Simulation summary

Q: What does r²SCAN+U+rVV10 give for CsLaMnCl<sub>6</sub> (space group P312)?
A: The shortest Mn–Cl distance is 2.55 Å, the shortest La–Cl distance is 2.79 Å and the shortest Cs–Cl distance is 3.43 Å.

Q: What does r2SCAN give for BaLa<sub>2</sub>Ag<sub>3</sub> (space group P4/mmm)?
A: The shortest La–Ag distance is 3.21 Å and the shortest Ba–Ag distance is 3.61 Å.

Task: estimate the r2SCAN result for CaZn<sub>11</sub>Al (space group C2/m).
Answer: closest Zn–Zn contact distance 2.55 Å, shortest Zn–Al distance 2.59 Å and shortest Ca–Zn distance 3.13 Å

Q: What does r2SCAN give for BaCa<sub>2</sub>F<sub>7</sub> (space group C2/m)?
A: The shortest Ca–F distance is 2.32 Å, the closest F–F contact distance is 2.37 Å and the shortest Ba–F distance is 2.62 Å.

Q: What does r2SCAN give for scheelite-type NaIO<sub>4</sub>?
A: The shortest I–O distance is 1.78 Å and the shortest Na–O distance is 2.52 Å.

Q: What does r²SCAN+rVV10 give for LaAlTe<sub>2</sub> (space group Pm)?
A: The shortest Al–Te distance is 2.68 Å and the shortest La–Al distance is 3.28 Å.

Q: What does r2SCAN give for Ca2Pd6Bi (space group C2/m)?
A: The shortest Pd–Bi distance is 2.65 Å and the shortest Ca–Pd distance is 3.00 Å.

Task: estimate the r2SCAN result for Cr3MnAs4 (space group P2/m).
Answer: shortest Cr–As distance 2.57 Å and shortest Mn–As distance 2.59 Å

Q: What does r²SCAN+rVV10 give for CsInI4 (space group P2_1/c)?
A: The shortest In–I distance is 2.72 Å and the shortest Cs–I distance is 3.95 Å.

Q: What does r2SCAN give for Ca<sub>3</sub>Y<sub>3</sub>Pt<sub>4</sub> (space group Amm2)?
A: The shortest Y–Pt distance is 2.96 Å, the shortest Ca–Pt distance is 2.98 Å and the closest Pt–Pt contact distance is 2.98 Å.

Q: What does r²SCAN+rVV10 give for Na2AgCdCl5 (space group Cmc21)?
A: The shortest Ag–Cl distance is 2.49 Å, the shortest Cd–Cl distance is 2.51 Å and the shortest Na–Cl distance is 2.74 Å.

Task: estimate the r2SCAN result for Cs2CeNp3O12 (space group R-3m).
Answer: shortest Np–O distance 1.98 Å, shortest Ce–O distance 2.24 Å and shortest Cs–O distance 3.44 Å

Q: What does r2SCAN give for Ca<sub>2</sub>Mn<sub>2</sub>Zn<sub>15</sub> (space group R-3m)?
A: The closest Mn–Mn contact distance is 2.54 Å, the closest Zn–Zn contact distance is 2.55 Å and the shortest Ca–Zn distance is 3.17 Å.

Task: estimate the r2SCAN result for Y<sub>2</sub>Mg (space group P4/mmm).
Answer: shortest Y–Mg distance 3.30 Å and closest Y–Y contact distance 3.56 Å

Task: estimate the r²SCAN+rVV10 result for ordered BaTe<sub>0.5</sub>Se<sub>0.5</sub> (space group R-3m).
Answer: shortest Ba–Se distance 3.34 Å and shortest Ba–Te distance 3.47 Å

Task: estimate the r²SCAN+rVV10 result for C12H11ClN4O2 (space group P-1).
Answer: shortest C–H distance 1.08 Å, shortest C–O distance 1.21 Å, shortest C–N distance 1.29 Å, closest N–N contact distance 1.36 Å, closest C–C contact distance 1.38 Å and shortest C–Cl distance 1.74 Å

Q: What does r2SCAN give for Zr<sub>13</sub>Fe<sub>2</sub> (space group P-1)?
A: The shortest Zr–Fe distance is 2.63 Å and the closest Zr–Zr contact distance is 2.92 Å.

Task: estimate the r²SCAN+rVV10 result for Hg<sub>2</sub>BrF (space group Cm).
Answer: shortest Hg–F distance 2.15 Å, closest Hg–Hg contact distance 2.56 Å and shortest Hg–Br distance 2.59 Å

Q: What does r²SCAN+rVV10 give for C2H5NaO6P2Zn (space group P21/c)?
A: The shortest H–O distance is 1.01 Å, the shortest H–C distance is 1.09 Å, the shortest P–O distance is 1.51 Å, the shortest Zn–O distance is 1.92 Å and the shortest Na–O distance is 2.28 Å.

Task: estimate the r2SCAN result for TlGaP<sub>2</sub>S<sub>7</sub> (space group C2).
Answer: shortest P–S distance 2.01 Å, shortest Ga–S distance 2.44 Å and shortest Tl–S distance 3.39 Å

Task: estimate the r2SCAN result for HfAu<sub>4</sub>Al<sub>3</sub> (space group R-3m).
Answer: shortest Au–Al distance 2.61 Å and shortest Hf–Au distance 2.88 Å

Q: What does r²SCAN+rVV10 give for CeNpAsO (space group P21)?
A: The shortest Np–O distance is 2.23 Å, the shortest Ce–O distance is 2.47 Å and the shortest Np–As distance is 2.87 Å.

Task: estimate the r2SCAN result for CaPtAl (space group Pbcm).
Answer: shortest Pt–Al distance 2.53 Å and shortest Ca–Pt distance 3.00 Å

Task: estimate the r2SCAN result for Ni<sub>3</sub>Rh<sub>3</sub>Ga (space group R-3).
Answer: closest Ni–Ni contact distance 2.51 Å and shortest Rh–Ga distance 2.55 Å

Task: estimate the r2SCAN result for C15 Laves phase BaPt<sub>2</sub>.
Answer: closest Pt–Pt contact distance 2.82 Å and shortest Ba–Pt distance 3.31 Å

Task: estimate the r2SCAN result for Sr2Ta5O9 (space group P4/mmm).
Answer: shortest Ta–O distance 1.94 Å and shortest Sr–O distance 2.74 Å

Task: estimate the r²SCAN+U+rVV10 result for CsTlNiBr4 (space group P21/m).
Answer: shortest Ni–Br distance 2.38 Å, shortest Tl–Br distance 3.33 Å and shortest Cs–Br distance 3.56 Å

Q: What does r2SCAN give for Zr<sub>6</sub>P<sub>5</sub> (space group C2/m)?
A: The shortest Zr–P distance is 2.50 Å.

Q: What does r²SCAN+rVV10 give for C<sub>2</sub>H<sub>12</sub>ClNNa<sub>2</sub>O<sub>8</sub>P<sub>2</sub> (space group P2<sub>1</sub>/m)?
A: The shortest O–H distance is 0.97 Å, the shortest N–H distance is 1.04 Å, the shortest C–H distance is 1.09 Å, the shortest C–N distance is 1.50 Å, the shortest P–O distance is 1.50 Å and the shortest H–Cl distance is 2.13 Å.

Q: What does r2SCAN give for LaCuSb (space group P6<sub>3</sub>/mmc)?
A: The shortest Cu–Sb distance is 2.70 Å, the shortest La–Cu distance is 2.99 Å and the shortest La–Sb distance is 3.29 Å.

Q: What does r²SCAN+rVV10 give for C<sub>16</sub>H<sub>14</sub>S<sub>2</sub> (space group P-1)?
A: The shortest C–H distance is 1.09 Å, the closest C–C contact distance is 1.56 Å and the shortest C–S distance is 1.77 Å.

Q: What does r²SCAN+rVV10 give for Hg<sub>3</sub>ReF<sub>6</sub> (space group C2/m)?
A: The shortest Re–F distance is 1.88 Å and the closest Hg–Hg contact distance is 2.90 Å.